Calculated properties

| crystal | symmetry | method | remark | net moment [μB/atom] |
|---|---|---|---|---|
| hexagonal Co₃V | P6₃/mmc | rVV10 | - | 0.00 |
| monoclinic KS₄SiYb | P2₁ | optB88-vdW | - | 0.14 |
| orthorhombic CuFe₂S₃ | - | vdW-DF2 | in its own antiferromagnetic order | 0.00 |
| orthorhombic S₃Th₂ | Pnma | r2SCAN0 | - | 0.00 |
| calcite-type CFeO₃ | - | r2SCANh | in its own antiferromagnetic order | 0.00 |
| hexagonal Ni₁₂P₇Yb₂ | P6̄ | r2SCAN+D4 | - | 0.00 |
| L12 Pt₃Tm | - | PBE+D3 | 4f moments left out | 0.00 |
| cubic Nd₃Te₄ | I4̄3d | revPBE+D3 | 4f moments left out | 0.00 |